beta-LiAl (P = 2.5 GPa) was studied in PET-OMat-S (machine-learned potential), where its volume equals 15.2 Å³/atom.

Hf3Nb3C2N4 (C2/m, #12) was studied in PBEsol, where its volume equals 11.1 Å³/atom.